DFT results

1. LaAl3C3 (P63/mmc): r2SCAN+rVV10 ρ 4.53 g/cm³, signed distance to the hull of all other phases (positive above) 49 meV per atom, cohesive energy 5.79 eV per atom, total density of states (TDOS) at EF 0.06 per eV per atom
2. rock-salt MgS (Fm-3m): r2SCAN+rVV10 ρ 2.68 g/cm³, signed distance to the hull of all other phases (positive above) -846 meV per atom, cohesive energy 4.15 eV per atom; vs measured: density 2.68 g/cm³ (cubic, 298 K), cohesive energy 185 kcal/mol (six-coordinate structure)
3. Li7O3F (P-3m1): r2SCAN ρ 2.11 g/cm³, signed distance to the hull of all other phases (positive above) 16 meV per atom, cohesive energy 4.04 eV per atom
4. Ga2CrS4 (I-4): r2SCAN ρ 3.44 g/cm³, signed distance to the hull of all other phases (positive above) 118 meV per atom, cohesive energy 3.78 eV per atom; vs measured: Ga2CrS4 (spinel, Fd-3m): density 4.31 g/cm³ (X-ray density)
5. Cs2RaO2 (R-3m): r2SCAN+rVV10 ρ 6.10 g/cm³, signed distance to the hull of all other phases (positive above) 5 meV per atom, cohesive energy 3.54 eV per atom
6. Re3As7 (Im-3m): r2SCAN+rVV10 ρ 10.68 g/cm³, signed distance to the hull of all other phases (positive above) 11 meV per atom, cohesive energy 4.59 eV per atom, total density of states (TDOS) at EF 0.56 per eV per atom
7. YI (P-6m2): r2SCAN ρ 6.10 g/cm³, signed distance to the hull of all other phases (positive above) 174 meV per atom, cohesive energy 3.63 eV per atom, total density of states (TDOS) at EF 0.10 per eV per atom
8. Cs3Mo3(PO4)(SO4)5 (P1): r2SCAN+U ρ 3.65 g/cm³, signed distance to the hull of all other phases (positive above) 15 meV per atom